Q: What does r²SCAN give for InSiSr (#194)?
A: The net spin moment is 0.00 Bohr magnetons per atom.

Q: What does GGA-PBE give for PaUTi (P63/mmc)?
A: The net spin moment is 0.00 Bohr magnetons per atom.

Task: estimate the r²SCAN result for Cu3Mg4NaO12 (#204).
Answer: ΔHf -1.33 eV atom⁻¹

Q: What does r²SCAN give for Cl2Li5P (#166)?
A: The net spin moment is 0.00 Bohr magnetons per atom.

Task: estimate the HSE result for BAsO3 (R3c).
Answer: calculated min. direct gap 5.39 eV

Q: What does r²SCANh give for H2SnSr3 (#63)?
A: The ΔHf is -0.72 eV atom⁻¹.

Q: What does r²SCAN give for As3CoMn3Ni2 (#44)?
A: The net spin moment is 1.23 Bohr magnetons per atom.

Q: What does r²SCAN+U give for Li2Ni3O8Ru (#148)?
A: The maximum on-site magnetic moment is 1.52 μ_B, the μ_0M_s is 0.33 T and the ferromagnetic stabilization energy relative to the lowest competing magnetic order is -1.4 meV per magnetic atom.

Task: estimate the r²SCAN result for InNa5O4 (#111).
Answer: net spin moment 0.00 Bohr magnetons per atom

Task: estimate the r²SCAN+rVV10 result for La2MgPtO6 (P21/c).
Answer: density 7.98 g/cm3, energy relative to competing phases -75 meV/atom and crystal binding energy relative to isolated atoms 6.16 eV atom⁻¹

Task: estimate the r²SCAN result for Rb5I4Br (Amm2).
Answer: net spin moment 0.00 Bohr magnetons per atom

Q: What does GGA-PBE give for BaCu2SiSe4 (Ama2)?
A: The density is 5.01 g/cm3, the energy relative to competing phases is -4 meV/atom and the crystal binding energy relative to isolated atoms is 3.79 eV atom⁻¹.
When BaCu2SiSe4 (trigonal) is measured, the density is 5.281 g/cm³ (single crystal, calculated from X-ray cell).

Q: What does HSE give for KNaS (#129)?
A: The calculated band gap is 3.52 eV.

Q: What does r²SCAN+D4 give for BCl2F5S (#8)?
A: The mean atomic volume is 16.9 Å3/atom.

Task: estimate the the learned potential PET-OMATPES, at its own relaxed structure and not DFT's result for Rb3Cr2H9 (R3m).
Answer: volume after relaxation with a machine learning potential 16.26 Å3/atom, MLIP formation energy (MLIP-relaxed structures) -0.235 eV atom⁻¹ and ΔE_MLIP vs. competing phases (all phases MLIP-relaxed) 12 meV/atom

Task: estimate the GGA-PBE result for BiSc3 (#221).
Answer: maximum on-site magnetic moment 0.52 μ_B, μ_0M_s 0.26 T, abs(P(EF)) 3 % and ferromagnetic stabilization energy relative to the lowest competing magnetic order 18 meV per magnetic atom